Simulation summary

With RPBE on r2SCAN geometries, we obtain for Pt on Si's site in CoSi2 [Fm-3m] (rich limits set by the pure elements or spontaneous vacancies, ignoring other compounds) (remark: not checked against measurements) a dissolution energy of Pt from bulk Pt (Co-rich) of 0.23 eV and a dissolution energy of Pt from bulk Pt (Si-rich) of 0.85 eV.
Calculations on one H2 molecule in non-crystalline SiO2 (at one cell's lowest site, centred 3.06 Å from the nearest atom of the undisturbed glass, closest contact H to O 2.78 Å) with r2SCAN on r2SCAN+rVV10 geometries (remark: not checked against measurements; a learned potential made the glass) yield a solution energy E_sol (gas-phase reference, negative = bound) of -0.05 eV.
With r2SCAN on r2SCAN+rVV10 geometries, we obtain for one HF molecule in hydrogenated amorphous carbon (a-C:H, 36 at.% H, C96H54 cell) (at one cell's lowest site, centred 2.38 Å from the nearest atom of the undisturbed glass, closest contact H to C 2.12 Å) (remark: not checked against measurements; the glass is a bond-switching model) a solution energy E_sol (gas-phase reference, negative = bound) of -0.43 eV.
With r2SCAN+rVV10 on rescaled r2SCAN geometries, we obtain for S_i in ruthenium monosilicide [Pm-3m] (most stable site, S next to 2 Si and 4 Ru, S taken from H2S with release of H2) (remark: not checked against measurements; the small cell strains the interstitial, raising its energy) a solution energy without ZPE correction of 6.83 eV and a dissolution energy with r2SCAN zero-point correction of 6.77 eV.
With RPBE on r2SCAN geometries, we obtain for Al_Mo in molybdenum monocarbide [P-6m2] (rich limits set by the pure elements or spontaneous vacancies, ignoring other compounds) (remark: not checked against measurements) a dissolution energy of Al from bulk Al (Mo-rich) of 2.73 eV and a dissolution energy of Al from bulk Al (C-rich) of 2.36 eV.
Calculations on Ga_Si in nickel monosilicide [Pnma] with RPBE on r2SCAN geometries (remark: not checked against measurements) yield a Ga impurity formation energy, referenced to bulk Ga and bulk Si of 0.18 eV.
Calculations on the Zn interstitial defect in hydrogenated amorphous silicon nitride with excess Si (SiN:H, 13 at.% H) (charge +1, Fermi level at mid-gap, mean over cells' lowest sites) with HSE06 on r2SCAN geometries (remark: not checked against measurements; the glass is a bond-switching model) yield a solution energy (atomic Zn reference) of 0.98 eV.
Calculations on amorphous SiO2 with one added Co atom (charge 0, mean over cells' lowest sites) with DD-PBE0 on r2SCAN geometries (remark: not checked against measurements; a learned potential made the glass; an electronic state is unsure; this method may prefer other sites) yield a solution energy (atomic Co reference) of -0.13 eV.